Q: What does r²SCAN give for tetragonal Sn<sub>2</sub>AuPdSr (P4/nmm)?
A: The interband contribution to ε<sub>2</sub> at 3 eV is 4.6 and the interband contribution to ε<sub>2</sub> at 5 eV is 7.1.

Task: estimate the r²SCAN result for orthorhombic Ir<sub>2</sub>Y<sub>3</sub>Ge<sub>3</sub> (Cmcm).
Answer: interband contribution to ε<sub>2</sub> at 0.5 eV 39, interband contribution to ε<sub>2</sub> at 0.75 eV 35, interband contribution to ε<sub>2</sub> at 1 eV 21, interband contribution to ε<sub>2</sub> at 1.25 eV 20, interband contribution to ε<sub>2</sub> at 1.5 eV 18 and interband contribution to ε<sub>2</sub> at 2 eV 13

Task: estimate the r2SCAN+rVV10 result for monoclinic BiAg<sub>2</sub>AsTe<sub>4</sub> (P2/m).
Answer: interband contribution to ε<sub>2</sub> at 3 eV 13 and interband contribution to ε<sub>2</sub> at 5 eV 1.6

Q: What does r²SCAN give for orthorhombic ZnAg<sub>3</sub>Ba<sub>4</sub> (Pmm2)?
A: The interband contribution to ε<sub>2</sub> at 3 eV is 5.1 and the interband contribution to ε<sub>2</sub> at 5 eV is 3.0.